Computed values

- P21/c Hf0.5Zr0.5O2, Hf16Zr16O64 SQS supercell, one configuration, matched to the polar phase's (011) plane at -2% biaxial strain, own lowest-energy orientation: LDA (remark: not checked against measurements) shortest pseudocubic lattice parameter 5.094 Å, median of the three pseudocubic lattice parameters 5.095 Å, longest pseudocubic lattice constant 5.334 Å
- (Al, Nb) co-doped monoclinic HfO2 (P21/c) with 6.25% Al and 6.25% Nb on the cation sites, fully relaxed Hf28Al2Nb2O64 supercell, one special quasi-random structure: HSE06 (remark: not checked against measurements) shortest pseudocubic lattice parameter 5.095 Å, median of the three pseudocubic lattice parameters 5.121 Å, longest pseudocubic lattice constant 5.300 Å
- tetragonal Hf0.5Zr0.5O2:Sc,Nb (P42/nmc, 12.5% Sc and 12.5% Nb relative to all cations), fully relaxed Hf12Zr12Sc4Nb4O64 supercell, one special quasi-random structure: r2SCAN (remark: not checked against measurements) shortest pseudocubic lattice parameter 5.062 Å, median of the three pseudocubic lattice parameters 5.070 Å, longest pseudocubic lattice constant 5.220 Å
- antipolar orthorhombic (Pbca) Hf0.5Zr0.5O2 with Ga on 6.25% of the cation sites and compensating vacancies on 1.56% of the O sites, clamped to the polar phase's (111) plane at -1% biaxial strain, in its own lowest orientation, one quasi-random Hf15Zr15Ga2O63 cell: r2SCAN (remark: not checked against measurements) shortest pseudocubic lattice parameter 5.001 Å, median of the three pseudocubic lattice parameters 5.057 Å, longest pseudocubic lattice constant 5.218 Å
- non-polar orthorhombic (Pbcn) HfO2 with Sc on 6.25% of the cation sites, compensating vacancies on 1.56% of the O sites and uncompensated vacancies on 3.12% of the O sites, stress-free, one quasi-random Hf30Sc2O61 cell: PBEsol (remark: not checked against measurements) shortest pseudocubic lattice parameter 4.918 Å, median of the three pseudocubic lattice parameters 5.183 Å, longest pseudocubic lattice constant 5.658 Å
- non-polar orthorhombic (Pbcn) HfO2 with V on 12.5% of the cation sites and N on 6.25% of the anion sites, stress-free, one quasi-random Hf28V4O60N4 cell: PBEsol (remark: not checked against measurements) shortest pseudocubic lattice parameter 4.865 Å, median of the three pseudocubic lattice parameters 5.148 Å, longest pseudocubic lattice constant 5.676 Å
- tetragonal (P42/nmc) phase of ZrO2 doped with Ba on 3.12% of cation sites, with 1.56% of the O sites vacant for charge compensation, Zr31BaO63 SQS supercell, one configuration, matched to the polar phase's (111) plane at +3% biaxial strain, own lowest-energy orientation: r²SCAN+rVV10 (remark: not checked against measurements; the tetragonal cell is distorted, and is tetragonal only on average) shortest pseudocubic lattice parameter 5.146 Å, median of the three pseudocubic lattice parameters 5.198 Å, longest pseudocubic lattice constant 5.257 Å
- tetragonal (P42/nmc) ZrO2 with In on 12.5% of the cation sites and compensating vacancies on 3.12% of the O sites, stress-free, one quasi-random Zr28In4O62 cell: r2SCAN (remark: not checked against measurements) shortest pseudocubic lattice parameter 5.100 Å, median of the three pseudocubic lattice parameters 5.110 Å, longest pseudocubic lattice constant 5.203 Å
- antipolar orthorhombic Pbca Hf0.5Zr0.5O2 with a gallium cation fraction of 18.8% and a compensating oxygen-vacancy concentration of 4.69% of O sites, fully relaxed Hf13Zr13Ga6O61 supercell, one special quasi-random structure: r²SCAN+rVV10 (remark: not checked against measurements) shortest pseudocubic lattice parameter 4.998 Å, median of the three pseudocubic lattice parameters 5.042 Å, longest pseudocubic lattice constant 5.176 Å
- monoclinic Hf0.5Zr0.5O2, space group P21/c, doped with yttrium (6.25% of cation sites) and containing 1.56% compensating oxygen vacancies, Hf15Zr15Y2O63 SQS supercell, one configuration, matched to the polar phase's (111) plane at +3% biaxial strain, own lowest-energy orientation: LDA (remark: not checked against measurements) shortest pseudocubic lattice parameter 4.956 Å, median of the three pseudocubic lattice parameters 5.108 Å, longest pseudocubic lattice constant 5.308 Å
- tetragonal HfO2 in P42/nmc with non-compensating O vacancies at 1.56% of the O sites, epitaxially matched to polar-phase (111) at +2% in-plane biaxial strain, oriented to minimize its own energy, Hf32O63 cell: r²SCAN+rVV10 (remark: not checked against measurements; the tetragonal cell is distorted, and is tetragonal only on average) shortest pseudocubic lattice parameter 5.072 Å, median of the three pseudocubic lattice parameters 5.078 Å, longest pseudocubic lattice constant 5.202 Å
- polar orthorhombic (Pca21) ZrO2 with Y on 6.25% of the cation sites and compensating vacancies on 1.56% of the O sites, clamped to the polar phase's (001) plane at -1% biaxial strain, in its own lowest orientation, one quasi-random Zr30Y2O63 cell: r²SCAN+rVV10 (remark: not checked against measurements) shortest pseudocubic lattice parameter 5.026 Å, median of the three pseudocubic lattice parameters 5.146 Å, longest pseudocubic lattice constant 5.228 Å
- HfO2 in the centrosymmetric orthorhombic Pbcn structure with lanthanum and scandium substituting for 3.12% and 3.12% of the cations, respectively, and charge-balancing vacancies at 1.56% of the oxygen positions, fully relaxed Hf30LaScO63 supercell, one special quasi-random structure: r2SCAN (remark: not checked against measurements) shortest pseudocubic lattice parameter 4.933 Å, median of the three pseudocubic lattice parameters 5.228 Å, longest pseudocubic lattice constant 5.707 Å
- Hf0.5Zr0.5O2 in the tetragonal P42/nmc phase with 12.5% titanium substitution on the cation sublattice, Hf14Zr14Ti4O64 SQS supercell, one configuration, matched to the polar phase's (001) plane at +2% biaxial strain, own lowest-energy orientation: PBEsol (remark: not checked against measurements; the tetragonal cell is distorted, and is tetragonal only on average) shortest pseudocubic lattice parameter 5.009 Å, median of the three pseudocubic lattice parameters 5.092 Å, longest pseudocubic lattice constant 5.330 Å
- tetragonal (P42/nmc) phase of Hf0.5Zr0.5O2 doped with La on 6.25% of cation sites, with 1.56% of the O sites vacant for charge compensation, Hf15Zr15La2O63 SQS supercell, one configuration, matched to the polar phase's (001) plane at -2% biaxial strain, own lowest-energy orientation: r2SCAN (remark: not checked against measurements) shortest pseudocubic lattice parameter 4.976 Å, median of the three pseudocubic lattice parameters 5.170 Å, longest pseudocubic lattice constant 5.192 Å
- monoclinic (P21/c) HfO2 with Y on 12.5% of the cation sites and compensating vacancies on 3.12% of the O sites, stress-free, one quasi-random Hf28Y4O62 cell: HSE06 (remark: not checked against measurements) shortest pseudocubic lattice parameter 5.172 Å, median of the three pseudocubic lattice parameters 5.198 Å, longest pseudocubic lattice constant 5.326 Å